Computed values

otherwise H-covered Si(001)-2×1 with rebonded SB steps, reaction GeH4(g) → GeH3* + H* (dissociative adsorption) at two neighbouring rebonded atoms at a step's foot (bare Ge and bare Ge), 4.73 nm² cell; r2SCAN+rVV10; Ge-Ge bond length of the newly formed bond in the product: 2.42 Å; r(H-Ge), bond formed, in the product geometry: 1.54 Å